Calculated properties

With DFT (LDA), we obtain for rhombohedral GaAl3P3As in R3m a stiffness matrix element C13 of 43.34 GPa, a stiffness matrix element C33 of 168.8 GPa, a stiffness matrix element C44 of 43.33 GPa, a Poisson's ratio (Voigt–Reuss–Hill average) of 0.259, an empirically predicted hardness H_V of 7.385 GPa and an aggregate compressional wave velocity V_P of 6.828 km s⁻¹. With HISS, we obtain for Zr2AlB in R-3m a mean density of states in a window of roughly ±0.2 eV centred on E_F of 0.431 states/eV per atom and a mean carrier speed at the Fermi energy of 5.062 10⁵ m/s.